DFT results

compound; symmetry; observed; method; result
Hf2Pd3Pt3; Pmmm; -; r2SCAN; "absorptive part of the interband relative permittivity at 0.5 eV 2.5; absorptive part of the interband relative permittivity at 0.75 eV 1.9; absorptive part of the interband relative permittivity at 1 eV 4.4; absorptive part of the interband relative permittivity at 1.25 eV 11; absorptive part of the interband relative permittivity at 1.5 eV 17; absorptive part of the interband relative permittivity at 2 eV 36"
Sr3CaRhO6; R-3c; -; HSE06; max abs(m) in Rh atomic spheres 0.59 μB
C20H14F2; P2_1/c; -; r²SCAN+rVV10 shifted to the HSE06 gap; "direct-transition absorption onset at α = 1 × 10⁴ cm⁻¹ 3.19 eV; computed E_onset − Eg 0.07 eV; direct-transition absorption onset at α = 10 × 10⁴ cm⁻¹ 3.37 eV; α at 589 nm (direct transitions only) 0.00 per μm; η_max of an ideal 0.5 μm thick solar cell (direct transitions only) 2.8 %"
rutile-type manganese difluoride; -; band gap = 9.0 eV (rutile); HSE06; computed lowest direct bandgap 4.84 eV
In(SeO3)F; P2_1/m; -; r2SCAN; "DOS effective mass md* of the conduction band 0.67 m₀; Nc at 300 K 1.4e+19 cm^-3; E_CB2 − E_CB1 1.04 eV; effective hole mass 1.8 m₀; density-of-states mass md* for holes 3.6 m₀; NV (300 K) 1.7e+20 cm^-3"
Li2TlReBr8; P-1; -; HSE06; computed band gap Eg 0.6 eV
In5Bi; R32; -; r2SCAN; "absorptive part of the interband relative permittivity at 3 eV 6.5; absorptive part of the interband relative permittivity at 5 eV 1.6"
RbAuBrCl2; C2/m; -; r²SCAN+rVV10 shifted to the HSE06 gap; "direct-transition absorption onset at α = 10 × 10⁴ cm⁻¹ 1.32 eV; η_max of an ideal 0.5 μm thick solar cell (direct transitions only) 30.0 %"
indium orthoniobate (InNbO4); C2/m; -; r2SCAN; "principal component of the electric field gradient at the indium site -6.11 ×10²¹ V/m²; indium electric field gradient (EFG) asymmetry parameter 0.58; In quadrupolar coupling magnitude 114 MHz; highest nuclear quadrupole resonance frequency of indium 18.5 MHz; principal component of the electric field gradient at the niobium site 2.21 ×10²¹ V/m²; niobium electric field gradient (EFG) asymmetry parameter 0.62"
Ru5Rh7; Cmmm; -; r2SCAN; "Bader partial charge averaged over Ru sites 0.14 e; Bader partial charge averaged over Rh sites -0.10 e"
LaNi2AsP; P4/nmm; -; r2SCAN; bulk modulus K 133 GPa
MoMn2Ni9; P4/mmm; -; r2SCAN; "slope of ln(magnetic moment) vs. ln(volume) 0.58; inverse volume compressibility 205 GPa"
HgHfSe2; R3m; -; r²SCAN+rVV10; computed smallest direct gap including spin–orbit coupling (SOC) 0.82 eV
LaZrAs2; R-3m; -; r2SCAN; "Zr quadrupolar coupling magnitude 7.92 MHz; highest nuclear quadrupole resonance frequency of zirconium 2.38 MHz; principal component of the electric field gradient at the arsenic site -0.71 ×10²¹ V/m²; arsenic electric field gradient (EFG) asymmetry parameter 0.00; As quadrupolar coupling magnitude 5.34 MHz; highest nuclear quadrupole resonance frequency of arsenic 2.67 MHz"
CoAlTeO6; C2/c; -; r²SCAN+U; density 5.65 g cm⁻³
Ba3V4O13; C2/c; -; HSE06; "computed lowest direct bandgap 4.62 eV; bandgap calculated with spin–orbit coupling (SOC) 4.57 eV"
BaAg2GeSe2S2; C2; -; r²SCAN+rVV10 shifted to the HSE06 gap; "computed E_onset − Eg 1.31 eV; direct-transition absorption onset at α = 10 × 10⁴ cm⁻¹ 3.18 eV; α at 589 nm (direct transitions only) 0.32 per μm; η_max of an ideal 0.5 μm thick solar cell (direct transitions only) 9.4 %"
AgOF2; C2; -; r²SCAN+rVV10; "mean Bader atomic volume of silver 16.5 Å^3; mean Bader atomic volume of oxygen 15.0 Å^3; mean Bader atomic volume of fluorine 14.2 Å^3"
HfAgAuZn; F-43m; -; r2SCAN; "elastic tensor component C11 148 GPa; elastic tensor component C12 139 GPa; elastic tensor component C44 60.0 GPa"
SrZrGeO5; C2/c; -; r2SCAN; "band gap pressure coefficient 27.3 meV/GPa; computed derivative of the band gap with respect to ln V -2.80 eV; computed volume deformation potential of the minimum direct band gap -2.80 eV; inverse volume compressibility 103 GPa"
cubic double perovskite Sr2CrTaO6; -; -; r²SCAN + spin-orbit coupling; "m_orb(Cr) for M ∥ c -0.034 μB; m_orb(Cr) for M ∥ a -0.034 μB"
AgGaAl5; P4/mmm; -; r2SCAN; "unscreened free-electron (Drude) plasma energy 9.21 eV; lowest unscreened intraband plasma energy over electric-field directions 7.86 eV; lowest plasmon frequency 14.47 eV; plasmonic quality factor −ε1/ε2 at 633 nm 0.98; solar absorptance of an opaque sample 15 %; VLT (10 nm film) 10 %"
SrVSi2O6; C2/c; -; r²SCAN+U; elastic tensor component C46 -10.9 GPa
Mg16ZnAl12; I-43m; -; r2SCAN; "zinc 3d density of states at the Fermi energy per eV per zinc atom 0.005; aluminum 3p density of states at the Fermi energy per eV per aluminum atom 0.31"